Computed values

Within rev-vdW-DF2//r2SCAN+rVV10, the reaction Hf(NMe2)4 → Hf(NMe2)3* + NMe2* (Hf(NMe2)4 = tetrakis(dimethylamido)hafnium) at a full inhibitor layer of 1,2,4-triazole (bound by triazole → C2H3N3*; 3.8 per nm²) on clean Ru(0001) (in-plane cell area 1.57 nm²) (remark: not checked against measurements; the inhibitors move aside, over an unknown barrier) is found to have a reaction energy (from the separated reactants to the adsorbed products) of 0.41 eV. Within r2SCAN+rVV10, the etch step *MoCl + *Cl → MoCl2(g) (the Mo is an adatom, and takes Cl from the terrace) on Mo(110) with a terrace Cl density of 0.9 per nm² (1.12 nm² slab cell) (remark: not checked against measurements; the initial surface has a lower form; the open-shell product is less sure) is found to have a reaction energy (to the separated products) of 5.59 eV.